DFT results

## I4/mmm MoSi2(101) on F-43m CdSe(110)
r2SCAN+rVV10 results
minimum interfacial distance: 2.28 angstrom
interfacial dipole: 0.70 eV

## film of Hf$_{5}$Ga$_{3}$ on 6H-SiC(000$\bar{1}$)
r²SCAN results
energy per unit interface area: 1.39 J/m^2

## P6$_{3}$/mmc Sm(0001)/Fm$\bar{3}$m KCl(100) stack
r2SCAN+rVV10 results
remark: this method failed a lab check: work of separation
W$_{sep}$: 0.44 J/m^2

## Tl incorporated on Ge or Si sites at the boundary between the Ge layer and the underlying Si(001), 0.84×10¹⁴ per cm²
r²SCAN results
segregation energy relative to bulk silicon: -0.36 eV
segregation energy relative to bulk germanium: 0.10 eV

## InSe monolayer/ZrSiTe
r2SCAN+rVV10 with HSE06 band edges results
remark: this method failed a lab check: a barrier's change between two contacts, against spectra
electron Schottky barrier: 0.855 eV
hole Schottky barrier: 1.557 eV

## film of Al on InAs(001)
r2SCAN with HSE06 band edges results
remark: this method failed a lab check: a barrier's change between two contacts on one III–V crystal; this method failed a lab check: a barrier's change between two nitrides or other such compounds on Si or Ge
electron Schottky barrier: -0.47 eV
hole Schottky barrier: 0.72 eV
lab value: Al on InAs: Schottky barrier for holes = 0.38 eV ((110) face, 80 K, p-type, atomically clean or etched surface)

## Pnma LaBO$_{3}$(101)/I4/mmm Ba$_{4}$As$_{2}$O(001) stack
r2SCAN+rVV10 results
W$_{sep}$: 1.28 J/m^2
minimum interfacial distance: 2.63 angstrom
interfacial dipole: -0.28 eV

## In0.9375Al0.0625As0.8125Sb0.1875/In0.125Al0.5625Ga0.3125Sb on GaSb(001)
HSE06+SOC results
electron barrier from In$_{0.9375}$Al$_{0.0625}$As$_{0.8125}$Sb$_{0.1875}$ into In$_{0.125}$Al$_{0.5625}$Ga$_{0.3125}$Sb: 1.235 eV
hole barrier from In$_{0.9375}$Al$_{0.0625}$As$_{0.8125}$Sb$_{0.1875}$ into In$_{0.125}$Al$_{0.5625}$Ga$_{0.3125}$Sb: -0.281 eV
calculated band gap of In$_{0.9375}$Al$_{0.0625}$As$_{0.8125}$Sb$_{0.1875}$: 0.241 eV
calculated band gap of In$_{0.125}$Al$_{0.5625}$Ga$_{0.3125}$Sb: 1.195 eV